Calculated properties

HSE06 with spin–orbit coupling gives holes in InP5 (space group Pmc21) a largest ratio of power factor to scattering time at 300 K of 13 ×10¹⁰ W/(m K² s), a largest ratio of power factor to scattering time at 600 K of 28 ×10¹⁰ W/(m K² s) and a largest ratio of power factor to scattering time at 900 K of 41 ×10¹⁰ W/(m K² s). HSE06 with spin–orbit coupling gives electrons in Y3WB7 (space group Cmcm) a largest ratio of power factor to scattering time at 300 K of 8.1 ×10¹⁰ W/(m K² s), a largest ratio of power factor to scattering time at 600 K of 16 ×10¹⁰ W/(m K² s) and a largest ratio of power factor to scattering time at 900 K of 16 ×10¹⁰ W/(m K² s). HSE06 with spin–orbit coupling gives n-type carriers in Ba$_2$ScSbO$_6$ (space group Fm$\bar{3}$m) a largest ratio of power factor to scattering time at 300 K of 9.4 ×10¹⁰ W/(m K² s), a largest ratio of power factor to scattering time at 600 K of 27 ×10¹⁰ W/(m K² s) and a largest ratio of power factor to scattering time at 900 K of 48 ×10¹⁰ W/(m K² s). HSE06 with spin–orbit coupling gives n-type carriers in Al$_2$S$_3$ (dialuminum trisulfide) (space group I4$_1$/amd) a max. power factor/τ (Seebeck magnitude ≥ 100 μV/K, T = 300 K) of 6.1 ×10¹⁰ W/(m K² s). r2SCAN with spin–orbit coupling gives electrons in Ba6HfO8 (space group Fm-3m) a max. power factor/τ (Seebeck magnitude ≥ 100 μV/K, T = 300 K) of 3.2 ×10¹⁰ W/(m K² s) and a max. power factor/τ (Seebeck magnitude ≥ 100 μV/K, T = 600 K) of 14 ×10¹⁰ W/(m K² s). r2SCAN with spin–orbit coupling gives n-type carriers in epsilon-tantalum(III) nitride (space group P$\bar{6}$2m) (remark: The undoped crystal's own electrons and holes change the coefficient by 10 μV/K or more up to 10²⁰ per cm³ at 300 K, up to 10²¹ at 600 K and up to 10²¹ at 900 K, and the second set's often at heavier doping and lower temperature too. Those values hang on the overlap, and on giving electrons and holes the same relaxation time. r2SCAN can close a real gap. HSE06 gives these bands no gap) a largest ratio of power factor to scattering time at 300 K of 0.061 ×10¹⁰ W/(m K² s), a largest ratio of power factor to scattering time at 600 K of 0.39 ×10¹⁰ W/(m K² s) and a largest ratio of power factor to scattering time at 900 K of 1.1 ×10¹⁰ W/(m K² s). HSE06 with spin–orbit coupling gives holes in CdAlBiTe (space group R3m) a largest ratio of power factor to scattering time at 300 K of 2.8 ×10¹⁰ W/(m K² s), a largest ratio of power factor to scattering time at 600 K of 9.2 ×10¹⁰ W/(m K² s) and a largest ratio of power factor to scattering time at 900 K of 17 ×10¹⁰ W/(m K² s). HSE06 with spin–orbit coupling gives holes in KTaB2O6 (space group Pmn21) a largest ratio of power factor to scattering time at 300 K of 19 ×10¹⁰ W/(m K² s), a largest ratio of power factor to scattering time at 600 K of 30 ×10¹⁰ W/(m K² s) and a largest ratio of power factor to scattering time at 900 K of 35 ×10¹⁰ W/(m K² s). HSE06 predicts that hole transport in ErAgSi (space group P$\bar{6}$2m) has a largest ratio of power factor to scattering time at 300 K of 6.8 ×10¹⁰ W/(m K² s), a largest ratio of power factor to scattering time at 600 K of 13 ×10¹⁰ W/(m K² s) and a largest ratio of power factor to scattering time at 900 K of 18 ×10¹⁰ W/(m K² s). HSE06 with spin–orbit coupling predicts that n-type carriers in Ba$_2$SnS$_4$ (space group P2$_1$/c) has a largest ratio of power factor to scattering time at 300 K of 2.7 ×10¹⁰ W/(m K² s), a largest ratio of power factor to scattering time at 600 K of 6.9 ×10¹⁰ W/(m K² s) and a largest ratio of power factor to scattering time at 900 K of 11 ×10¹⁰ W/(m K² s). HSE06 with spin–orbit coupling predicts that n-type carriers in Ag$_2$MgGeS$_4$ (space group I$\bar{4}$) has a max. power factor/τ (Seebeck magnitude ≥ 100 μV/K, T = 900 K) of 9.8 ×10¹⁰ W/(m K² s). HSE06 with spin–orbit coupling gives n-type carriers in Ba$_2$Sc$_2$O$_5$ (space group Pbam) a max. power factor/τ (Seebeck magnitude ≥ 100 μV/K, T = 300 K) of 5.4 ×10¹⁰ W/(m K² s). HSE06 predicts that hole transport in RbHoSe$_2$ (space group R$\bar{3}$m) has a largest ratio of power factor to scattering time at 300 K of 11 ×10¹⁰ W/(m K² s), a largest ratio of power factor to scattering time at 600 K of 24 ×10¹⁰ W/(m K² s) and a largest ratio of power factor to scattering time at 900 K of 37 ×10¹⁰ W/(m K² s). r2SCAN with spin–orbit coupling gives hole transport in Li$_3$NbO$_4$ (trilithium niobate) (space group Pmn2$_1$) (remark: The holes are so heavy that they may hop rather than move in bands, which the calculation assumes) a largest ratio of power factor to scattering time at 300 K of 17 ×10¹⁰ W/(m K² s), a largest ratio of power factor to scattering time at 600 K of 23 ×10¹⁰ W/(m K² s) and a largest ratio of power factor to scattering time at 900 K of 24 ×10¹⁰ W/(m K² s). HSE06 with spin–orbit coupling gives hole transport in Cu$_2$Ga$_2$SeS$_3$ (space group C2) a largest ratio of power factor to scattering time at 300 K of 14 ×10¹⁰ W/(m K² s), a largest ratio of power factor to scattering time at 600 K of 45 ×10¹⁰ W/(m K² s) and a largest ratio of power factor to scattering time at 900 K of 73 ×10¹⁰ W/(m K² s). HSE06 with spin–orbit coupling predicts that holes in Zn2AlO2N (space group Cmc21) has a max. power factor/τ (Seebeck magnitude ≥ 100 μV/K, T = 300 K) of 8.0 ×10¹⁰ W/(m K² s).